DFT results

We ran r²SCAN on an In atom (bonded to 5 O; 3.82 Å from the defect) at interstitial H (charge +1; as a hydroxyl; nearest metals In at 2.5 Å, In at 2.7 Å, In at 2.7 Å, Ga at 2.7 Å and Ga at 2.8 Å) in a-InGaZnO4 (remark: not checked against measurements; a learned potential made the glass; without the cell's charged background, about 0.2 eV higher per unit of positive charge; with the core hole its sign may differ) and found that its initial-state In 1s binding-energy shift (relative to its element's mean in the defect-free film) is -0.17 eV and its initial-state In 1s binding-energy shift (relative to the same atom without the defect) is 0.28 eV.
When an In atom (bonded to 5 O; 3.51 Å from the defect) at interstitial H (charge -1; as H on metal; nearest metals In at 1.8 Å, In at 2.2 Å, In at 2.8 Å, In at 3.4 Å and In at 3.5 Å) in a-In2O3 is calculated with r²SCAN (remark: not checked against measurements; a learned potential made the glass; usually not the lowest form at this charge; without the cell's charged background, about 0.2 eV higher per unit of positive charge; with the core hole its sign may differ), the initial-state In 1s binding-energy shift (relative to its element's mean in the defect-free film) is 0.15 eV and the initial-state In 1s binding-energy shift (relative to the same atom without the defect) is -0.05 eV.
When an In atom (bonded to 6 O; 2.63 Å from the defect) at interstitial H (charge +1; as a hydroxyl; nearest metals Ga at 2.4 Å, In at 2.5 Å, Ga at 2.5 Å, In at 2.5 Å and In at 2.6 Å) in amorphous indium-gallium oxide (3:1 In:Ga) is calculated with r²SCAN (remark: not checked against measurements; a learned potential made the glass; the structure isn't a minimum in HSE06; without the cell's charged background, about 0.2 eV higher per unit of positive charge; with the core hole its sign may differ), the initial-state In 1s binding-energy shift (relative to its element's mean in the defect-free film) is 0.11 eV and the initial-state In 1s binding-energy shift (relative to the same atom without the defect) is 0.35 eV.
When an In atom (bonded to 5 O; 2.62 Å from the defect) at interstitial H (charge -1; as a hydroxyl; nearest metals In at 2.6 Å, In at 2.6 Å, In at 2.8 Å, In at 2.9 Å and In at 3.0 Å) in amorphous multicomponent oxide with In, Ga and Zn cations in a mole ratio of 10:1:1 is calculated with r²SCAN (remark: not checked against measurements; a learned potential made the glass; it may ionize in a larger cell; metals trap two of the electrons, and in HSE06 such forms are almost never as stable as charge +1; includes a lasting rearrangement of the glass; without the cell's charged background, about 0.2 eV higher per unit of positive charge; with the core hole its sign may differ), the initial-state In 1s binding-energy shift (relative to its element's mean in the defect-free film) is -0.07 eV and the initial-state In 1s binding-energy shift (relative to the same atom without the defect) is -0.12 eV.
We ran r²SCAN on an In atom (bonded to 5 O; 3.72 Å from the defect) at an O vacancy holding one H (charge +1; as H on metal; the missing O was bonded to 1 In, 1 Ga and 1 Zn; nearest metals Zn at 1.8 Å, Ga at 2.0 Å, In at 2.7 Å, Zn at 3.3 Å and Zn at 3.4 Å) in amorphous multicomponent oxide with In, Ga and Zn cations in a mole ratio of 5:1:6 (remark: not checked against measurements; a learned potential made the glass; without the cell's charged background, about 0.2 eV higher per unit of positive charge; with the core hole its sign may differ) and found that its initial-state In 1s binding-energy shift (relative to its element's mean in the defect-free film) is -0.14 eV and its initial-state In 1s binding-energy shift (relative to the same atom without the defect) is -0.18 eV.
We ran r²SCAN on an In atom (neighbours O at 2.08, 2.10, 2.20, 2.21, 2.26 and 2.38 Å; nearest metal Zn at 3.11 Å; 2.81 Å from the defect) at interstitial H (charge +1; as a hydroxyl; nearest metals Ga at 2.4 Å, In at 2.6 Å, In at 2.6 Å, Zn at 2.7 Å and In at 2.8 Å) in amorphous multicomponent oxide with In, Ga and Zn cations in a mole ratio of 3:1:2 (remark: not checked against measurements; a learned potential made the glass; without the cell's charged background, about 0.2 eV higher per unit of positive charge; with the core hole its sign may differ) and found that its initial-state In 1s binding-energy shift (relative to its element's mean in the defect-free film) is 0.05 eV and its initial-state In 1s binding-energy shift (relative to the same atom without the defect) is 0.42 eV.
When an In atom (bonded to 5 O and 1 H; to 6 O without the defect; 2.08 Å from the defect) at an O vacancy holding one H (charge +1; as H on metal; the missing O was bonded to 1 In, 1 Ga and 1 Zn; nearest metals Ga at 1.7 Å, Zn at 2.1 Å, In at 2.1 Å, In at 3.6 Å and In at 3.8 Å) in amorphous multicomponent oxide with In, Ga and Zn cations in a mole ratio of 2:1:1 is calculated with r²SCAN (remark: not checked against measurements; a learned potential made the glass; without the cell's charged background, about 0.2 eV higher per unit of positive charge; with the core hole its sign may differ), the initial-state In 1s binding-energy shift (relative to its element's mean in the defect-free film) is 0.21 eV and the initial-state In 1s binding-energy shift (relative to the same atom without the defect) is 0.72 eV.
When an In atom (bonded to 4 O and 1 H; to 5 O without the defect; 1.99 Å from the defect) at interstitial H (charge -1; as H on metal; nearest metals In at 1.9 Å, In at 2.0 Å, In at 2.7 Å, Zn at 2.9 Å and In at 3.2 Å) in amorphous multicomponent oxide with In, Ga and Zn cations in a mole ratio of 3:1:1 is calculated with r²SCAN (remark: not checked against measurements; a learned potential made the glass; usually not the lowest form at this charge; includes a lasting rearrangement of the glass; without the cell's charged background, about 0.2 eV higher per unit of positive charge; with the core hole its sign may differ), the initial-state In 1s binding-energy shift (relative to its element's mean in the defect-free film) is 0.00 eV and the initial-state In 1s binding-energy shift (relative to the same atom without the defect) is -0.12 eV.